Simulation summary

[PBE+D3(BJ)] LiInS2 (P3m1, no. 156): conduction-band effective mass = 0.18 m0
[DFT (r2SCAN)] InGaNAs (R3m, no. 160): mean atomic volume = 18.9 Å3/atom
[DFT (PBE)] HfMoO5 (Pm, no. 6), +3% uniaxial deformation along [100]: d_max from O to its first coordination shell = 2.267 Å, average strain perpendicular to the loading direction = -0.730 %
[DFT (r2SCAN)] ScAlO3 (Pm-3m, no. 221): enthalpy of formation = -3.15 eV/atom
[DFT (PBEsol)] AlSc2Ga3N6 (P3m1, no. 156), +2% uniaxial deformation along [0001]: calculated minimum direct band gap = 1.610 eV
[DFT (r2SCAN)] MgZnIn4O8 (F-43m, no. 216): conduction-band effective mass = 0.24 m0
[HSE06@PBE] Cs4Au6S5 (P31m, no. 157): calculated electronic band gap = 3.12 eV
[DFT (PBEsol)] In3Al2P5 (I-4m2, no. 119), under biaxial strain of -2% in the (001) plane: unit cell dimension a = 3.958 Å, unit-cell edge length c = 29.18 Å, mass per unit volume = 4.020 g/cm3, average nearest-neighbour interatomic distance = 2.443 Å, minimum first-shell distance around P = 2.375 Å, d_max from P to its first coordination shell = 2.520 Å
[optB88-vdW] Sc2AsPO8 (I-4m2, no. 119): hole effective mass mh* harmonically averaged over directions = 3.379 m0
[GLLB-SC] HfSiO4 (Cmmm, no. 65), at 5 gigapascals: conduction-band effective mass = 0.61 m0
[PBE+U] Eu6Pt13Ga4 (Im-3m, no. 229): enthalpy of formation = -0.82 eV/atom
[DFT (PBE)] 6H-SiC (P63mc, no. 186), +3% uniaxial deformation along [0001]: calculated electronic band gap = 1.89 eV; vs experimental value: unstrained SiC (6H, P63mc): band gap = 3.03 eV (300 K)
[DFT (r2SCAN)] Ga2Al2PAs3 (P-4m2, no. 115): unit cell dimension a = 3.978 Å, unit-cell edge length c = 11.22 Å, mass per unit volume = 4.199 g/cm3, average nearest-neighbour interatomic distance = 2.427 Å, minimum first-shell distance around Al = 2.396 Å, d_max from Al to its first coordination shell = 2.446 Å
[HSE06@PBE] defect chalcopyrite CdGa2Se4 (I-4), -1% biaxial strain in the (001) plane: calculated minimum direct band gap = 2.099 eV; vs experimental value: unstrained CdGa2Se4 (I-4): smallest direct gap = 2.41 eV (direct, optical absorption)
[PBE0] Ga4SbAs3 (P-43m): calculated electronic band gap = 1.31 eV; vs experimental value: GaAs0.75Sb0.25 (alloy, F-43m): band gap = 1.08 eV (film, 300 K, photoemission)
[DFT (r2SCAN)] Na4Br3Cl (Pm-3m), -1% biaxial strain in the (001) plane: mass per unit volume = 3.095 g/cm3, average nearest-neighbour interatomic distance = 2.898 Å, minimum first-shell distance around Cl = 2.898 Å, d_max from Cl to its first coordination shell = 2.933 Å
[DFT (PBE)] LiGaTe2 (R3m, no. 160), at the lattice parameters of LiInTe2: lowest zone-center optical phonon frequency (negative if imaginary) = 41.22 cm-1
[PBE+SOC] Ga2AlAs3 (Cc, no. 9): calculated electronic band gap = 0.92 eV
[PET-OMat-S (machine-learned potential)] Sc2PBr2Cl (Pmmm, no. 47), under biaxial strain of +2% in the (010) plane: mean atomic volume = 25.8 Å3/atom
[DFT-LDA] AgInAsI (R3m), -4.5% biaxial strain in the (11-20) plane, other dimensions held: E(ε) − E(0) = 46.08 meV per atom, average in-plane stress (tensile positive) = -6.049 GPa
[rVV10] ScB3N4 (Amm2, no. 38): calculated electronic band gap = 0.23 eV
[RPBE] RbFe2O6 (Fd-3m, no. 227), at the lattice parameters of RbOs2O6: calculated electronic band gap = 0.00 eV
[DFT (PBEsol)] Ag8S (F-43m, no. 216): mean atomic volume = 19.4 Å3/atom
[PBEsol+D3(BJ)] GaInAsSb (R3m, no. 160): mean atomic volume = 27.4 Å3/atom